Computed values

The (0001) surface of CaZrRuO6 [P-31c] (ending in 3 O over ZrRu) was studied in r²SCAN, where its work function equals 7.33 eV.